DFT results

tetragonal InLa₂O₂ [I4/mmm, No. 139] was studied in r²SCAN, where its volumetric mass density equals 5.93 g cm⁻³, its formation energy ΔEcp relative to the most competing phases equals 20 meV/atom and its E_coh equals 5.85 eV/atom.
tetragonal Ca₄Sb₂Te [I4̄2d, No. 122] was studied in HSE, where its computed bandgap equals 1.87 eV.
PdHgAl [P4mm] was studied in r²SCAN, where its volume equals 17.1 Å³ per atom.
Mn4GeSi [P2/m] was studied in r²SCAN, where its formation energy per atom equals -0.16 eV/atom.
monoclinic GeSiSe₃ [C2/m, No. 12] was studied in r2SCAN+D4, where its formation energy per atom equals -0.34 eV/atom.
Cs2HgInBi2 [Ibam] was studied in r2SCAN+rVV10, where its area-averaged γ of the equilibrium crystal shape (ECS) equals 0.26 J m⁻², its area fraction of the dominant facet family in the Wulff shape equals 50 %, its flatness of the equilibrium crystal habit equals 1.99, its elongation of the equilibrium crystal habit equals 1.15, its Wulff shape sphericity Ψ equals 0.82 and its E_form (5 nm NP) equals -0.339 eV/atom.
tetragonal W₅Nb₈Sn₄O₃₉ [P4, No. 75] was studied in r²SCAN, where its incompressibility equals 131 GPa.
K2Th2Se5 [Cmc21] was studied in r²SCAN, where its net spin moment equals 0.00 μB per atom.
Within r²SCAN, RbBa4O4 [I4/m] is found to have a volumetric mass density of 5.15 g cm⁻³, a formation energy ΔEcp relative to the most competing phases of 110 meV/atom, an E_coh of 4.59 eV/atom and a total density of states (TDOS) at EF of 0.07 per eV per atom.
Within r²SCAN, the (112̄0) trigonal Ni₂LiGe₂ surface [P3̄m1, No. 164] (spin-paired calculation) is found to have a WF of 4.17 eV.
the (111) orthorhombic InLaSeS₂ surface [Pnma, No. 62] was studied in r2SCAN+rVV10, where its surface energy equals 0.74 J m⁻².
Within r2SCAN+rVV10, cubic WZn₃O₆ [Pa3̄, No. 205] is found to have a volume of 11.9 Å³ per atom.